1. ceria (CeO2) in Fm-3m: r2SCAN+rVV10 (remark: doubtful) electron effective mass m* 3.18 m_e
2. Ge2As2Te5 in P-3m1, under 0.5 GPa: HSE06@PBE (remark: doubtful: the step to a band edge, which was taken from another method's bands, may not hold here) calculated band-gap energy 0.46 eV
3. Li3Ge2 in P4/mbm: MS2 (remark: doubtful) electronic DOS in a window of about ±0.2 eV centered on the Fermi energy 0.281 states/eV per atom
4. Zn2SSe in Ima2: Stillinger-Weber (force field) energy relative to the R3m ordering -0.717 meV/atom
5. HfTiV2O8 in Pm, (001) plane strained biaxially by -3%: GGA-PBEsol total magnetic moment per atom 0.17 μB per atom
6. B2 nickel monoaluminide: GGA-PBEsol a-axis lattice constant 2.867 angstrom, crystallographic density D_x 6.037 g/cm³, ⟨d_NN⟩ 2.483 angstrom [expt.: a = 2.91 Å (β, ordered bcc), density = 5.86 g/cm³]
7. CdZnO2 in P-4m2: GGA-PBEsol frequency of the lowest Γ-point optical mode (negative values denote imaginary frequencies) 93.19 cm-1
8. Mn3Ni3Sn2 in Amm2, (001) plane strained biaxially by +2.4%: SevenNet-l3i5 (machine-learned potential) average volume per atom 14.0 A^3/atom
9. Sc2PbTiO6 in Pmn21, on the lattice of Sc2PbZrO6: GGA-PBE calculated lowest direct bandgap 2.346 eV
10. Zr3Co3Ge2Si in P-6: RPBE total magnetic moment per atom 0.15 μB per atom
11. TaNb3P4 in C2, (010) plane strained biaxially by -3%: GGA-PBEsol a-axis lattice constant 4.551 angstrom, b lattice parameter 11.62 angstrom, lattice parameter c 4.551 angstrom, crystallographic density D_x 8.052 g/cm³, ⟨d_NN⟩ 2.482 angstrom, smallest first-neighbour distance of niobium 2.482 angstrom
12. 3R-molybdenum diselenide, (0001) plane strained biaxially by +1%: GFN1-xTB (tight binding) (remark: doubtful: it relaxed to a cell whose proportions differ from the given one's by over 8%) average volume per atom 20.5 A^3/atom
13. Al2AsSb in P3m1: PET-OMat-S (machine-learned potential) average volume per atom 26.8 A^3/atom
14. SnO2 (tin dioxide) in P6222: GGA-PBE a-axis lattice constant 6.032 angstrom, lattice parameter c 6.651 angstrom, crystallographic density D_x 3.583 g/cm³, ⟨d_NN⟩ 1.951 angstrom [expt.: SnO2 (P42/mnm): density = 7 g/cm³ (288 to 298 K)]
15. Na2Ti2Sb2O in I4/mmm, +3.6% biaxial strain in the (110) plane: GGA-PBE ε_⊥ (normal to the (110) plane) -2.647 %
16. BaSrZr2O6 in Amm2, -2.4% uniaxial strain along [001]: DFT-LDA electron effective mass m* 0.46 m_e
17. GaTa in P63/mmc: GGA-PBEsol mean Fermi velocity ⟨v_F⟩ 3.805 10⁵ m/s
18. Pb2RuSnO6 in P4/mmm: MACE-MPA-0 (machine-learned potential) frequency of the lowest Γ-point optical mode (negative values denote imaginary frequencies) -88.23 cm-1
19. BaMgTe2O7 in Ama2, +1.5% uniaxial strain along [100]: GGA-PBEsol electron effective mass m* 1.12 m_e
20. HfTiGe2O8 in I-4m2, at the lattice parameters of HfSnGe2O8: r²SCAN calculated band-gap energy 2.87 eV
21. MoReS4 in C2/m, uniaxial [001] strain of -2%: PBE+D3(BJ) average volume per atom 16.8 A^3/atom
22. CsKHCl in P4mm, uniaxial [001] strain of -1.2%: r²SCAN calculated band-gap energy 3.36 eV
23. diamond (carbon): PET-OMAD-S (machine-learned potential) (remark: without LO-TO splitting) highest-frequency Γ mode without LO–TO splitting 1271 cm-1 [expt.: highest zone-centre phonon = 1332 cm⁻¹ (diamond, single crystal, Raman)]
24. Ga2SeS in P-3m1: HSE06@PBE calculated lowest direct bandgap 2.012 eV